| compound | symmetry | system | functional | remark | surface energy [J/m²] |
|---|---|---|---|---|---|
| SnSi$_{3}$C$_{2}$Ge$_{2}$(110) surface | Fmm2 | 4.9 Å film | GGA-PBEsol | - | 0.67 |
| Ni3Sn2 | R-3m | (10-11) surface, 8.8 Å film | SevenNet-l3i5 (machine-learned potential) | - | 0.95 |
| Ti$_{3}$Al$_{7}$(110) surface | C2/m | 7.5 Å film | GGA-PBEsol | - | 1.89 |
| GaSn$_{2}$Bi(110) surface | I$\bar{4}$2d | 9.1 Å film | r²SCAN | doubtful: it includes the strain energy of another functional's geometry | 0.55 |
| VMo$_{4}$Ge$_{3}$(101) surface | I4/mcm | 10.9 Å film | HSE | doubtful: it includes the strain energy of another functional's geometry | 2.03 |
| HfAuN(100) surface | I4/mmm | 5.8 Å film | GGA-PBEsol | - | 1.61 |
| IrPdZnSn(100) surface | I$\bar{4}$m2 | 6.2 Å film | r²SCAN | - | 1.30 |
| Al5P2As3 | C2 | (100) surface, 17.7 Å film | HSE | - | 1.63 |
| FeSbSe | P21/c | (001) surface, 11.3 Å film | r2SCAN+rVV10 | doubtful: it includes the strain energy of another functional's geometry | 0.97 |
| SrS$_{3}$(010) surface | Aea2 | 12.1 Å film | GGA-PBEsol | - | 0.30 |
| MnCoGe(10$\bar{1}$0) surface | P6$_{3}$/mmc | 3.5 Å film | PET-OMat-S (machine-learned potential) | - | 1.71 |
| Sc$_{5}$Co$_{4}$Cu(110) surface | P4/mmm | 8.7 Å film | SevenNet-l3i5 (machine-learned potential) | - | 1.03 |
| YZr$_{4}$Ru$_{5}$(110) surface | P4/mmm | 9.2 Å film | HISS | doubtful: it includes the strain energy of another functional's geometry | 2.57 |
| Pb4SnSSe4 | C2/m | (010) surface, 8.5 Å film | HSE | doubtful: it includes the strain energy of another functional's geometry | 0.22 |
| Sc$_{2}$Pd$_{3}$Sn$_{2}$(11$\bar{2}$0) surface | R3m | 9.1 Å film | PET-OMat-S (machine-learned potential) | - | 1.07 |
| Sr$_{2}$CdAs$_{2}$(100) surface | Cmc2$_{1}$ | 8.8 Å film | GGA-PBEsol | - | 0.92 |